Calculated properties

Crystal & System & Method & Remark & Result \\
\hline
Si dangling bond with two Si and one O back bonds near the Si(001)/HfSiO$_{4}$ interface & 0.6 Å into the Si from interface 2, the lower (001) face of Si against HfSiO4, total charge 0, reaction: Si• + HCl → Si-Cl + H & DFT-HSE06 & one path at one site in one model; the released atom ends up bonded, not free; an end point may not be fully relaxed; not checked against measurements & initial-state energy relative to the isolated neutral dangling bond and gas-phase HCl 0.82 eV \\
dangling-bond center P2O≡In• near the interface between Al$_{2}$O$_{3}$ and an In-terminated InP(001) substrate & 0.5 Å into the InP from interface 1, the upper cation-terminated (001) face of InP against Al2O3, total charge 0, reaction: In• + HCl → In-Cl + H & HISS & one path at one site in one model; the released atom ends up bonded, not free; not checked against measurements & initial-state energy relative to the isolated neutral dangling bond and gas-phase HCl -0.03 eV \\
unsaturated bond on a Ga atom bonded to three N atoms, close to the interface of SiO$_{2}$ on the polar faces of Al$_{0.25}$Ga$_{0.75}$N & 0.6 Å into the Al0.25Ga0.75N from interface 1, the metal face, (0001), of Al0.25Ga0.75N against SiO2, total charge 0, reaction: among the atoms of Ga• + HCl, a step that breaks Ga-Cl, Ga-H, Ga-O and Cl-H and forms Al-Cl and O-H & LC-ωPBE & one path at one site in one model; not checked against measurements & initial-state energy relative to the isolated neutral dangling bond and gas-phase HCl -0.25 eV; E$_{FS}$ relative to neutral DB + HCl(g) -1.15 eV \\
Ga dangling bond backed by two As atoms and one O atom near the Al$_{2}$O$_{3}$ interface with the cation-terminated (001) face of In$_{0.5}$Ga$_{0.5}$As & 0.5 Å into the In0.5Ga0.5As from interface 1, the upper cation-terminated (001) face of In0.5Ga0.5As against Al2O3, total charge 0, reaction: among the atoms of Ga• + HCl, a step that breaks As-In, In-O, O-Al and Cl-H and forms In-O, In-Cl, Ga-H and Al-O & DFT-HSE06 & one path at one site in one model; the reactants have a lower arrangement; not checked against measurements & initial-state energy relative to the isolated neutral dangling bond and gas-phase HCl 0.24 eV \\
a Ga dangling bond (backed by three As) near the interface of HfO2 on GaAs(110) & 1.0 Å into the GaAs from interface 2, the lower (110) face of GaAs against HfO2, total charge 0, reaction: Ga• + HCl → Ga-Cl + H & DFT-HSE06 & one path at one site in one model; the released atom ends up bonded, not free; an end point may not be fully relaxed; not checked against measurements & initial-state energy relative to the isolated neutral dangling bond and gas-phase HCl 1.24 eV; E$_{TS}$ relative to neutral DB + HCl(g) 1.60 eV; E$_{FS}$ relative to neutral DB + HCl(g) 0.26 eV \\